Computed values

monoclinic HfO2 (P21/c), Se on O's site, charge -1, spin 1/2, on the O site with 3 Hf at a mean 2.08 Å, about C1 symmetry by PBEsol on HSE06 geometries -> spin population summed over all Hf atoms 0.65 electrons, spin population summed over all O atoms 0.34 electrons, spin population summed over all Se atoms 0.01 electrons
ordered Hf0.5Zr0.5O2 (#7), vacancy–La complex (V(O)–La(Hf)), polar orthorhombic phase, alternating Hf/Zr (001) layers, charge state 0, S = 1/2, O site coordinated by 2 Hf and 1 Zr (average distance 2.11 Å), approximately C1 symmetry by r2SCAN on HSE06 geometries -> spin population summed over all Hf atoms 0.15 electrons, spin population summed over all La atoms 0.19 electrons, spin population summed over all O atoms 0.31 electrons, spin population summed over all Zr atoms 0.34 electrons